Compound	Case	Theory	Remark	Transition-state energy (relative to the separated reactants) [eV]
non-crystalline HfO₂ with 6.7 surface OH groups per square nanometer	reaction Hf(NO3)4 → Hf(NO3)3* + NO3*, A = 1.19 nm² per cell	ωB97M-V//r²SCAN+rVV10	r2SCAN+rVV10 missed its lab check on barriers; a higher saddle may lie on the way; one patch of a glass that a learned potential made	-2.37